r2SCAN on HSE06 geometries predicts that the indium–zirconium complex (In_Hf–Zr_Hf) in monoclinic HfO₂ (charge +1, spin 1, about C1 symmetry, nucleus: O with 1 Zr at 2.04 Å and 2 Hf at 2.08 to 2.16 Å, 2.67 Å from the atom with the most spin) (remark: in a test radical the isotropic part was over 25% off the all-electron value) has an isotropic ¹⁷O hyperfine coupling a of -8.84 MHz and an axial ¹⁷O hyperfine coupling b (A∥ = a + 2b) of -8.91 MHz.

r2SCAN on HSE06 geometries predicts that the hafnium–oxygen complex (Hf_Zr–Oᵢ) in monoclinic ZrO₂ in P2₁/c (charge -1, spin 1/2, about C1 symmetry, nucleus: O with 3 Zr at 2.05 to 2.16 Å, 2.51 Å from the atom with the most spin) (remark: this charge is never the stable one; in a test radical the isotropic part was over 25% off the all-electron value) has an isotropic ¹⁷O hyperfine coupling a of -10.5 MHz and an axial ¹⁷O hyperfine coupling b (A∥ = a + 2b) of -6.91 MHz.

DD-PBE0 on HSE06 geometries gives C on O's site next to Mg on Al's site in alpha-Al2O3 in R-3c (charge -1, spin 1, about C1 symmetry, nucleus: O with 4 Al at 1.85 to 2.00 Å, 2.66 Å from the atom with the most spin) an isotropic ¹⁷O hyperfine coupling a of -10.3 MHz, an axial ¹⁷O hyperfine coupling b (A∥ = a + 2b) of -3.52 MHz, a quadrupole coupling eQVzz/h of ¹⁷O of 2.68 MHz and a net spin on the atom (in its Voronoi cell) of 0.041 electrons.

r2SCAN on HSE06 geometries predicts that copper incorporated on the germanium sublattice (Cu_Ge) in rutile GeO₂ (charge +1, spin 2, about C2v symmetry, nucleus: O with 3 Ge at 1.87 to 1.90 Å, 4.34 Å from the atom with the most spin, mean of 2 alike) (remark: not a gapped ground state in this method; in a test radical the isotropic part was over 25% off the all-electron value) has an isotropic ¹⁷O hyperfine coupling a of -2.39 MHz and an axial ¹⁷O hyperfine coupling b (A∥ = a + 2b) of -0.76 MHz.

hybrid DFT (HSE06) predicts that the arsenic–sulfur complex (As_Si–S_O) in α-quartz SiO₂ in P3₂21 (charge 0, spin 1/2, about C1 symmetry, nucleus: O with 1 Si at 1.63 Å and 1 As at 1.75 Å, 3.2 Å from the atom with the most spin) has an isotropic ¹⁷O hyperfine coupling a of -24.6 MHz, an axial ¹⁷O hyperfine coupling b (A∥ = a + 2b) of -5.05 MHz, a quadrupole coupling eQVzz/h of ¹⁷O of -7.53 MHz, a field-gradient asymmetry η of 0.28, a net spin on the atom (in its Voronoi cell) of 0.025 electrons and a net s spin on the atom (in its PAW sphere) of 0.003 electrons.

hybrid DFT (HSE06) predicts that technetium incorporated on the titanium sublattice (Tc_Ti) in rutile TiO₂ in P4₂/mnm (charge +1, spin 1, about C2 symmetry, nucleus: O with 1 Tc at 1.85 Å and 2 Ti at 2.08 Å, 1.85 Å from the atom with the most spin) has an isotropic ¹⁷O hyperfine coupling a of 0.38 MHz, an axial ¹⁷O hyperfine coupling b (A∥ = a + 2b) of -7.21 MHz, a quadrupole coupling eQVzz/h of ¹⁷O of 2.64 MHz, a field-gradient asymmetry η of 0.87, a net spin on the atom (in its Voronoi cell) of 0.061 electrons and a net p spin on the atom (in its PAW sphere) of 0.031 electrons.

DD-PBE0 on HSE06 geometries gives the sodium–sodium complex (Na_Mg–Na_Mg) in MgO (charge 0, spin 1, about D2h symmetry, nucleus: O with 5 Mg at 2.04 to 2.12 Å and 1 Na at 2.19 Å, 3.15 Å from the atom with the most spin, mean of 4 alike) (remark: HSE06, which gave the structure, may spread the hole too far) an isotropic ¹⁷O hyperfine coupling a of -1.35 MHz, an axial ¹⁷O hyperfine coupling b (A∥ = a + 2b) of -1.68 MHz, a quadrupole coupling eQVzz/h of ¹⁷O of 0.99 MHz and a net spin on the atom (in its Voronoi cell) of 0.024 electrons.

hybrid DFT (HSE06) predicts that the iron–tin complex (Fe_Ga–Sn_Ga) in β-Ga₂O₃ in C2/m (charge +1, spin 5/2, on the Ga site with 6 O at a mean 2.00 Å and the Ga site with 6 O at a mean 2.00 Å, about C1 symmetry, nucleus: O with 2 Ga at 1.89 to 2.13 Å, 1 Sn at 2.09 Å and 1 Fe at 2.10 Å, 2.1 Å from the atom with the most spin) has an isotropic ¹⁷O hyperfine coupling a of -9.06 MHz, an axial ¹⁷O hyperfine coupling b (A∥ = a + 2b) of -2.64 MHz, a quadrupole coupling eQVzz/h of ¹⁷O of -2.59 MHz, a field-gradient asymmetry η of 0.69, a net spin on the atom (in its Voronoi cell) of 0.070 electrons and a net s spin on the atom (in its PAW sphere) of 0.005 electrons.

r2SCAN on HSE06 geometries gives W on In's site in InGaZnO4 in P2/m (Ga and Zn ordered in rows, charge +2, spin 1/2, on the In site with 6 O at a mean 2.19 Å, about Ci symmetry, nucleus: O with 1 Ga at 2.03 Å, 1 W at 2.04 Å and 2 In at 2.29 to 2.30 Å, 2.04 Å from the atom with the most spin, mean of 2 alike) (remark: sensitive to the k-mesh; in a test radical the isotropic part was over 25% off the all-electron value) an isotropic ¹⁷O hyperfine coupling a of -7.63 MHz and an axial ¹⁷O hyperfine coupling b (A∥ = a + 2b) of -3.46 MHz.

hybrid DFT (HSE06) gives the nitrogen–vacancy complex (N_O–V_O) in cubic Y₂O₃ (charge 0, spin 1/2, about C1 symmetry, nucleus: O with 4 Y at 2.18 to 2.35 Å, 6.21 Å from the atom with the most spin) an isotropic ¹⁷O hyperfine coupling a of -9.26 MHz, an axial ¹⁷O hyperfine coupling b (A∥ = a + 2b) of -1.40 MHz, a quadrupole coupling eQVzz/h of ¹⁷O of -0.79 MHz, a field-gradient asymmetry η of 0.49, a net spin on the atom (in its Voronoi cell) of 0.010 electrons and a net s spin on the atom (in its PAW sphere) of 0.001 electrons.

hybrid DFT (HSE06) gives the nitrogen–antimony complex (N_O–Sb_Sn) in rutile SnO₂ in P4₂/mnm (charge +1, spin 1/2, about Cs symmetry, nucleus: O with 1 Sb at 2.00 Å and 2 Sn at 2.12 Å, 2.85 Å from the atom with the most spin, mean of 2 alike) an isotropic ¹⁷O hyperfine coupling a of -3.11 MHz, an axial ¹⁷O hyperfine coupling b (A∥ = a + 2b) of -3.36 MHz, a quadrupole coupling eQVzz/h of ¹⁷O of 6.91 MHz, a field-gradient asymmetry η of 0.56, a net spin on the atom (in its Voronoi cell) of 0.016 electrons and a net s spin on the atom (in its PAW sphere) of 0.001 electrons.

hybrid DFT (HSE06) predicts that Al on Zr's site next to N on O's site in HfZrO4 in Pc (polar orthorhombic phase, Hf and Zr in alternate (001) planes, charge +3, spin 1/2, on the O site with 1 Hf and 2 Zr at a mean 2.11 Å, about C1 symmetry, nucleus: O with 1 N at 1.32 Å, 1 Zr at 2.17 Å and 1 Hf at 2.51 Å, 1.32 Å from the atom with the most spin) has an isotropic ¹⁷O hyperfine coupling a of -23.3 MHz, an axial ¹⁷O hyperfine coupling b (A∥ = a + 2b) of -40.7 MHz, a quadrupole coupling eQVzz/h of ¹⁷O of -11.6 MHz, a field-gradient asymmetry η of 0.32, a net spin on the atom (in its Voronoi cell) of 0.223 electrons and a net s spin on the atom (in its PAW sphere) of 0.004 electrons.

hybrid DFT (HSE06) gives the nitrogen–nitrogen complex (N_O–N_O) in hexagonal La₂O₃ in P-3m1 (charge -1, spin 1/2, on the O site with 6 La at a mean 2.73 Å and the O site with 4 La at a mean 2.39 Å, about Cs symmetry, nucleus: O with 4 La at 2.37 to 2.45 Å, 3.07 Å from the atom with the most spin) (remark: this charge is never the stable one) an isotropic ¹⁷O hyperfine coupling a of -3.22 MHz, an axial ¹⁷O hyperfine coupling b (A∥ = a + 2b) of -3.04 MHz, a quadrupole coupling eQVzz/h of ¹⁷O of -0.55 MHz, a field-gradient asymmetry η of 0.33, a net spin on the atom (in its Voronoi cell) of 0.020 electrons and a net s spin on the atom (in its PAW sphere) of 0.001 electrons.

DD-PBE0 on HSE06 geometries gives Ga on In's site next to Ga on In's site in bixbyite In2O3 in Ia-3 (charge +1, spin 1/2, on the In site with 6 O at a mean 2.18 Å and the In site with 6 O at a mean 2.19 Å, about C1 symmetry, nucleus: O with 4 In at 2.13 to 2.27 Å, 2.65 Å from the atom with the most spin) an isotropic ¹⁷O hyperfine coupling a of -10.9 MHz, an axial ¹⁷O hyperfine coupling b (A∥ = a + 2b) of -14.2 MHz, a quadrupole coupling eQVzz/h of ¹⁷O of -1.28 MHz and a net spin on the atom (in its Voronoi cell) of 0.079 electrons.

DD-PBE0 on HSE06 geometries predicts that Mn on Ga's site next to O on N's site in wurtzite GaN in P63mc (charge 0, spin 5/2, about Cs symmetry, nucleus: O with 3 Ga at 1.97 to 1.98 Å and 1 Mn at 2.16 Å, part of the defect, 2.16 Å from the atom with the most spin) has an isotropic ¹⁷O hyperfine coupling a of -7.40 MHz, an axial ¹⁷O hyperfine coupling b (A∥ = a + 2b) of -0.88 MHz, a quadrupole coupling eQVzz/h of ¹⁷O of 2.94 MHz and a net spin on the atom (in its Voronoi cell) of 0.071 electrons.

r2SCAN on HSE06 geometries gives the silver–gallium complex (Ag_Zn–Ga_Zn) in ZnO (charge +1, spin 1/2, about C1 symmetry, nucleus: O with 4 Zn at 1.97 to 2.02 Å, 3.04 Å from the atom with the most spin) (remark: in a test radical the isotropic part was over 25% off the all-electron value) an isotropic ¹⁷O hyperfine coupling a of -10.4 MHz and an axial ¹⁷O hyperfine coupling b (A∥ = a + 2b) of -2.41 MHz.